the aqueous conversion of [Ba(C4H4O6)(H2O)6] (capped square antiprismatic, singlet, ligand bound by 2 alcohol OH and 1 carboxyl O, protonated at coordinated alcohol O ×2) to [Ba(C4H4O6)(H2O)6] (tricapped trigonal prismatic, singlet, ligand bound by 2 alcohol OH and 1 carboxyl O, protonated at coordinated alcohol O ×2) (ligand, in any protonation state: L-tartrate) was studied in ωB97M-V/SMD//B3LYP-D4 with 12 explicit outer waters and a learned potential's vibrations (remark: not checked against measurements; unsure by about 10 kJ/mol), where its standard Gibbs energy change at 25 °C equals 2.0 kJ/mol.

Within RPBE//r2SCAN+rVV10, the reaction Mg(C5H5)2(g) → MgC5H5* + C5H5* (dissociative adsorption; MgC5H5 goes to the N atom and C5H5 to the In atom) at two top atoms that face each other across a trough (bare In and bare N) on unpassivated clean InN(11-20) surface (A = 1.40 nm² per surface cell) (remark: r2SCAN+rVV10 missed its lab check on barriers; a higher saddle may lie on the way; a lower path may exist; the saddle may be that of another motion) is found to have an activation barrier (from the adsorbed state) of 1.13 eV, a transition-state energy (relative to the separated reactants) of 0.89 eV and a reverse barrier (from an intermediate) of 0.77 eV.